compound	system	method	remark	result
an SnS-type monolayer of PbSnSe2 (Sn and Se above, Pb and Se below)	relaxed from a polar start	DFT-LDA	not checked against measurements; it has no polar well	lattice constant along the armchair axis 4.244 Å; lattice constant along the zigzag axis 4.243 Å; thickness between its outer atomic planes 2.76 Å; polar displacement of the metals along the armchair axis 0.031 Å; electrostatic potential step (vacuum above minus below) -0.470 V
2D GeTe (monolayer, SnS prototype)	geometry optimization started from a polar phase	r²SCAN+rVV10	not checked against measurements	lattice constant along the armchair axis 4.426 Å; lattice constant along the zigzag axis 4.176 Å; thickness between its outer atomic planes 2.94 Å; polar displacement of the metals along the armchair axis 0.343 Å; in-plane 2D polarization 387 pC/m; effective charge of a metal atom over its polar displacement 6.5 e